Compound; Symmetry; Theory; Energy gain of the FM state over the most stable alternative spin configuration [meV per magnetic atom]
CoReO4; Cmmm; r²SCAN+U+rVV10; -39.7
tetragonal NiFeO(AsO₄); P4₁22, tetragonal; r²SCAN+U; -50
trigonal YNpIr₃In; P-3m1, trigonal; r²SCAN; -22
triclinic CrO₃; P-1, triclinic; r²SCAN+rVV10; -20
monoclinic NaFe(TeO₃)₂; P2₁/c, monoclinic; r²SCAN; -11
monoclinic Li₃V₂O₅; P2₁/m, monoclinic; r²SCAN+U; -35
Mn3AgC; Pm-3m; r²SCAN; -32
tetragonal Sr₅La₂V₂O₁₁; I4/mmm, tetragonal; r²SCAN+U; -24
monoclinic Rb₃Mn₂As₂F₁₃; C2/m, monoclinic; r²SCAN+U; -19.7
LiCrH2; C2/m; r²SCAN; -360
monoclinic OsN₂F₃; C2/c, monoclinic; r²SCAN; -12
monoclinic Gd(OH)₃·H₂O; P2₁, monoclinic; r²SCAN+rVV10; -1
tetragonal Sr₂Mn₂NiSb₄; P4mm, tetragonal; r²SCAN; -234
trigonal MnBr₂; P-3m1, trigonal; r²SCAN+rVV10; -3
Tl2Fe3O3(SO4)2; P321; r²SCAN; -175
orthorhombic CdMn₂O₃; Imm2, orthorhombic; r²SCAN+U; -91